Simulation summary

formula & space group & system & method & remark & result \\
\hline
hafnon (hafnium silicate) & - & vanadium substitutional on Si & DD-RSH-CAM & this method missed its lab check on levels & ZPL (h⁺ capture at q = -1) 4.71 eV; relaxation energy E_rel (hole capture, initial charge -1) 1.25 eV; mean phonon energy ħω for hole capture at q = -1 98 meV; lower bound on the electron–phonon coupling strength (Huang–Rhys S) for hole capture at defect charge -1 12.7; classical energy barrier for hole capture by multiphonon emission at charge -1 2.39 eV; peak emission energy Eem for hole capture at charge -1 (if radiative) 3.46 eV \\
Ga-Zn-O in the amorphous phase (Ga:Zn at. ratio 1:1) & - & O atom (bonded to 1 Ga and 3 Zn; 3.98 Å from the defect) at interstitial H (charge -1; as a hydroxyl; nearest metals Ga at 2.5 Å, Ga at 2.6 Å, Zn at 2.6 Å, Zn at 2.9 Å and Zn at 3.4 Å) & r²SCAN & such values missed their lab check; a learned potential made the glass; metals trap two of the electrons; includes a lasting rearrangement of the glass & oxygen-17 quadrupolar coupling C_Q -1.30 MHz; quadrupolar asymmetry parameter ηQ 0.37 \\
amorphous oxide with a metal composition of In:Ga:Zn = 1:3:6 & - & O atom (bonded to 1 In, 1 Ga and 1 Zn at 1.83 to 2.17 Å), quenched structure 6, no defects & LAK on r2SCAN geometries & such values missed their lab check; a learned potential made the glass & oxygen-17 quadrupolar coupling C_Q 4.41 MHz \\
zirconium & P6₃/mmc & Bi impurity & r²SCAN & this method missed its lab check on differences between solutes & activation energy for vacancy-mediated diffusion at equilibrium, referenced to the most stable site 2.76 eV \\
In-Zn-O in the amorphous phase (In:Zn at. ratio 1:5) & - & Zn atom (bonded to 4 O; 3.90 Å from the defect) at an O vacancy with one H 4.0 Å away (charge -1; as H on metal; the missing O was bonded to 4 Zn; the metals nearest to the vacant site are In at 1.9 Å, Zn at 2.0 Å, Zn at 2.0 Å, Zn at 2.0 Å and In at 3.2 Å) & HSE06 on r2SCAN geometries & such values missed their lab check; a learned potential made the glass; it may ionize in a larger cell; metals trap two of the electrons, and in HSE06 such forms are almost never as stable as charge +1 & ⁶⁷Zn quadrupolar coupling constant C_Q 33.2 MHz \\
Fe-doped wurtzite AlN with Fe on 8.33% of cation sites & - & unstressed, one Al₄₄Fe₄N₄₈ SQS, uniform polarity inversion across the flat-layer hexagonal state & GGA-PBEsol & not checked against measurements; an electronic state is unsure & transition-state energy for polarization switching, relative to the initial polar state 174.2 meV per formula unit; E_reversed − E_initial (dopants fixed in place) 0.0 meV per formula unit; half of the polarisation reversal 2P_s along the c-axis 133.3 μC/cm² \\
amorphous SiO₂ carrying 2.1 O-bound trimethylsilyl groups and 2.1 OH on each square nanometer & - & etch step (*O)3Si(OSi(CH3)3) + HF(g) + H2O(g) → (*O)2SiF(OSi(CH3)3) + *OH + H2O(g) (HF breaking the Si-O back bond, with H2O as the proton's relay), reaction site: Si, initial bonds to O: 1.59, 1.61, 1.65 and 1.65 Å, bond broken: 1.61 Å, cell area: 1.45 nm² & RPBE//r2SCAN+rVV10 & r2SCAN+rVV10 missed its lab check on barriers; a better way to the gas may need less; one patch of a glass that a learned potential made; one site of one small amorphous model; the saddle covers only part of the step & effective barrier (largest energy rise from an earlier to a later state along the pathway, including desorption) 1.55 eV \\
monoclinic gallium oxide & - & Be-H pair (Be_Ga–Hᵢ), charge +1, spin 1/2, on the Ga site with 4 O at a mean 1.84 Å, about C1 symmetry, nucleus: Ga with 4 O at 1.82 to 1.87 Å, 3.36 Å from the atom with the most spin & PBEsol on HSE06 geometries & - & nuclear quadrupole coupling constant (NQCC) of gallium-69 21.1 MHz; atomic spin population (Voronoi partitioning) -0.001 electrons \\
amorphous Zn2SiO4 & - & reaction Zn-O + HF → Zn-F + H-O of one molecule with one Zn-O bond, at one 1.95 Å bond picked as typical, with the attacked Zn bonded to 4 O, and the leaving O to 1 Si and 2 Zn at angles of 109° and 135° to the bond & PBE0-D3(BJ) on r2SCAN+rVV10 geometries & barely checked against measurements; a learned potential made the glass; other bonds change too; probably about 0.2 eV too low, to judge by coupled cluster on molecules; the search is unsure in glasses with a metal; the attacked bond doesn't fully break; a higher saddle may lie on the way & barrier height ΔE‡ relative to the infinitely separated molecule and glass 0.85 eV \\
PtSSe/SnS₂ heterobilayer, PtSSe top layer (S-Pt-Se from below) offset by 1/6 of the cell's long diagonal from AbC CbA stacking & - & AbC AcB at 1/3, sites lettered bottom first, anions capitalized, common strained lattice & r2SCAN+rVV10 & not checked against measurements & energy referenced to the AbC AcB stacking order 51.59 meV per unit cell; interlayer spacing d (between the facing atomic planes) 3.405 Å; potential step (top vacuum minus bottom vacuum) 662.8 mV \\
isolated slab with 6 metal-atom layers built from bulk ferroelectric Pca21 ZrO₂ in the (010) orientation & - & polar axis along c, 2 HF adsorbed on each surface per 27 Å² cell & r2SCAN+rVV10 & the same calculation in HSE06 missed its lab check; sensitive to the arrangement of H; the k-mesh can miss a band edge & E_vac − E_VBM(bulk) averaged over both surfaces 7.91 eV \\
C on O's site with added H near the interface of amorphous HfO2 on amorphous InGaZnO4 & - & 3.1 Å into the amorphous InGaZnO4 from interface 1 & HISS & one site in one model; includes a wider rearrangement of the stack; the passivant doesn't stay bonded at the defect; not checked against measurements & binding energy of H relative to a free H atom (positive if bound), charge state -1 before and after binding 4.19 eV \\
4H-silicon carbide & - & N-N pair (N_C–N_C), lowest formation energy configuration for each q & HSE & the pair may not be bound; not checked against measurements & ΔE^f (q = +1, EF = Ev, hydrostatic, ΔV/V0 = -1.5%) -101 meV; ΔE_form (-2% biaxial strain, (001) plane, q = +1, EF at VBM) -142 meV; formation enthalpy change of the defect in charge state +1 with uniaxial loading along [100] to -1% strain, preferred orientation, Fermi energy at the valence-band edge -8 meV \\
intermediate in the aqueous oxidation of the Si-Si bond of SiH(OH)-SiH2 in the ring SiH(OH)(SiH2)5 (a cluster model of amorphous silicon) by peracetic acid & - & 3 further explicit waters, etchant at 1 mol/L, multistep oxidation; at this point: adduct & ωB97M-V/SMD//B3LYP-D4 & - & Si(central)–Si(leaving) Wiberg index 0.91; intrinsic atomic orbital (IAO) charge on the Si center 0.73 e; IAO partial charge of the leaving silicon atom 0.14 e \\
bond scission step C₂H₂* → CHC* + H* on the Al/Rh-terminated (110) facet of RhAl decorated with Al adatoms at 15.8 nm⁻² & - & surface cell area 1.01 nm² & RPBE//rev-vdW-DF2 & the surface itself rearranges; an adsorbed state may be short-lived & reverse activation barrier from the separately adsorbed products 0.91 eV \\
wurtzite AlN & P63mc & interstitial N next to interstitial N, charge 0, C1 symmetry, local vibrational mode: the highest of 3, mainly a stretch of N-N & RPBE at r2SCAN's lattice & - & vibrational frequency in the harmonic approximation 1466 1/cm \\
surface reaction CH₃O_ads → CH₃_ads + O_ads on single-crystal Rh(100) & - & - & RPBE//rev-vdW-DF2 & not checked against measurements & reaction energy at infinite separation of the adsorbed species 0.01 eV \\
monoclinic hafnium oxide & - & S-vacancy pair (S_O–Va_O), charge +1, spin 1/2, on the O site with 3 Hf at a mean 2.08 Å and the O site with 3 Hf at a mean 2.08 Å, about C1 symmetry, nucleus: S with 4 Hf at 2.37 to 2.94 Å, part of the defect, 3.82 Å from the atom with the most spin & HSE & - & ³³S quadrupolar coupling constant CQ 8.42 MHz; electric field gradient asymmetry parameter 0.64; atomic spin population (Voronoi partitioning) 0.080 electrons; net s-electron spin within the atom's projector augmented-wave sphere 0.007 electrons; net p-electron spin within the atom's projector augmented-wave sphere 0.016 electrons; integrated d spin density inside the atomic PAW sphere 0.008 electrons \\
amorphous In-Ga-Zn oxide (In:Ga:Zn = 3:1:2) & - & O atom (neighbours Zn at 1.95 Å (which has 4 O), In at 2.06 Å (6 O), In at 2.08 Å (5 O)), defect-free, quenched sample 7, 1 eV broadening, energy scale calibrated to ZnO's measured peak & r2SCAN with a full core hole & such values missed their lab check; a learned potential made the glass & oxygen K-edge XAS onset (0.25 Mb cross-section threshold) 531.27 eV; O K-edge XAS centroid (528–548 eV) 538.53 eV; X-ray absorption peak energy Ep (O K edge, 1st of 5 peaks) 533.2 eV; O K-edge NEXAFS peak energy (2nd peak out of 5) 534.7 eV; position of the 3rd of 5 oxygen K-edge X-ray absorption peaks 538.0 eV; position of the 4th of 5 absorption peaks at the O K edge 540.6 eV \\
Aurivillius-phase strontium bismuth tantalate & Cmc2₁ & As substitutional on Ta (As_Ta) & r²SCAN & - & unpaired electron count at charge +1 1; unpaired electron count at charge 0 0.0; unpaired electron count at charge -2 0.0 \\
amorphous oxide with a metal composition of In:Ga:Zn = 2:1:3 & - & O atom (bonded to 1 In and 3 Zn at 1.94 to 2.19 Å), quenched structure 6, no defects & LAK on r2SCAN geometries & such values missed their lab check; a learned potential made the glass & oxygen-17 quadrupolar coupling C_Q 1.20 MHz \\
wurtzite gallium nitride & - & Be-Fe pair (Be_Ga–Fe_Ga), lowest formation energy configuration for each q & r²SCAN & not checked against measurements & algebraically smallest eigenvalue of Pij, the elastic dipole tensor, in the 0 charge state (positive if the crystal expands) -9.0 eV; P2 (q = 0), elastic dipole tensor eigenvalue with P1 ≤ P2 ≤ P3 (positive for expansion) -6.5 eV; largest principal value of the elastic dipole tensor in charge state 0 (positive for lattice expansion) -5.7 eV \\
the reactant complex of the gas-phase protolysis SiCl(CH3)2(N(CH3)2) + HCl → SiCl2(CH3)(N(CH3)2) + CH4 & - & singlet & ωB97X-D3(BJ) & - & ΔS with respect to the free reactants at 298 K and 1 bar -138.0 J/(mol K); length of the additional N-H bond between the two reactants 1.55 Å; order of the additional nitrogen-hydrogen bond between the two reacting species from Mayer analysis 0.17; Hirshfeld charge of the first reactant fragment 0.19 e \\
gas-phase oxidative addition Rh(EtCp)(CO) + HBr → RhH(EtCp)Br(CO) & - & - & ωB97X-D3(BJ) & - & reaction entropy change ΔS at 298 K and a pressure of 1 bar -160.0 J/(mol K); ΔZPVE from reactants to products 13.9 kJ/mol \\